DFT results

| formula | case | method | remark | result |
|---|---|---|---|---|
| wurtzite CdSe (P63mc) with In on 1.39% of the Cd sites (2.4×10²⁰ cm⁻³) | periodic array of neutral dopants, at the undoped r2SCAN+rVV10 lattice, no spin-orbit coupling | TASK on r²SCAN geometries | not checked against measurements | number of free electrons per dopant atom 1 |
| rutile GeO2:H (P42/mnm) with H_O on 2.08% of O sites, 1.5×10²¹ cm⁻³ | periodic dopants in charge state q = 0, undoped lattice parameters from r2SCAN, w/o SOC | LAK on r²SCAN geometries | not checked against measurements; one dopant per cell can't show mixed charge states | number of free electrons per dopant atom 1 |
| heavily As-doped diamond (Fd-3m, doping concentration 2.8 × 10²¹ cm⁻³, 1.56% of C lattice sites) | periodic dopants in charge state q = 0, undoped lattice parameters from r2SCAN, w/o SOC | HSE06 on r²SCAN geometries | not checked against measurements | number of free electrons per dopant atom 1; theoretical EC − EV of the undoped host 5.295 eV |
| MgZnO2, Pmc2₁ phase, with 6.25% of O replaced by F (2.6 × 10^21 cm^-3) | ordered alloy, periodic array of neutral dopants, site beside 2 Mg and 2 Zn, at the undoped r2SCAN lattice, site symmetry m, no spin-orbit coupling | DFT-r2SCAN | not checked against measurements; another form is close in energy, and other methods may prefer it | number of free electrons per dopant atom 1 |
| Te-doped InAlP2 (P4̅m2), 6.25% Te_P, 1.4×10²¹ cm⁻³ | ordered alloy supercell, periodic charge-neutral doping, pristine r2SCAN lattice constants, SOC not included | HSE06 on r²SCAN geometries | not checked against measurements | number of free electrons per dopant atom 1; theoretical EC − EV of the undoped host 2.266 eV |
| bromine-doped ZnSe (F-43m) with a dopant concentration of 3.4×10²⁰ atoms/cm³ (1.56% of the selenium replaced) | periodic dopants in charge state q = 0, undoped lattice parameters from r2SCAN, w/o SOC | LAK on r²SCAN geometries | not checked against measurements | number of free electrons per dopant atom 1 |
| bulk AlAs (F-43m) in which Sn substitutes for 6.25% of the Al (N_Sn = 1.4×10²¹ cm⁻³) | periodic dopants in charge state q = 0, undoped lattice parameters from r2SCAN, w/o SOC | HSE06 on r²SCAN geometries | not checked against measurements; one dopant per cell can't show mixed charge states | number of free electrons per dopant atom 1 |
| Ge-substituted InGaZnO4 (R3m, 11.1% of the Zn sublattice, 1.4×10²¹ cm⁻³) | layered Ga/Zn ordering, periodically repeated neutral impurities of Cs symmetry, r2SCAN lattice of the pure host crystal, spin-orbit coupling not included | HSE06 on r²SCAN geometries | not checked against measurements | number of free electrons per dopant atom 2; theoretical EC − EV of the undoped host 2.995 eV |
| Ia-3 In2O3 with 9.5×10²⁰ Re atoms/cm³ occupying 3.12% of the In positions | neutral dopants periodically arranged on sites of symmetry -3 with 6-fold oxygen coordination, undoped lattice constants from r2SCAN, SOC omitted | TASK on r²SCAN geometries | not checked against measurements; one dopant per cell can't show mixed charge states | number of free electrons per dopant atom 1 |
| MgZnO2, Pmc2₁ phase, with 6.25% of Mg replaced by Hf (1.3 × 10^21 cm^-3) | ordered alloy supercell, periodic charge-neutral doping, pristine r2SCAN lattice constants, SOC not included | TASK on r²SCAN geometries | not checked against measurements | number of free electrons per dopant atom 2 |
| silicon-doped InSb (F-43m) with a dopant concentration of 9.0×10²⁰ atoms/cm³ (6.25% of the indium replaced) | periodic impurity array (q = 0), undoped r2SCAN+rVV10 latt. params., w/o SOC | DFT-r2SCAN | not checked against measurements | number of free electrons per dopant atom 1 |
| Cl-substituted anatase TiO2 (I41/amd) ([Cl] = 1.8×10²¹ cm⁻³, 3.12% of O sites) | neutral dopants in periodic images, cell of undoped host at r2SCAN, Cs, no SOC | HSE06 on r²SCAN geometries | not checked against measurements | number of free electrons per dopant atom 1; theoretical EC − EV of the undoped host 3.605 eV |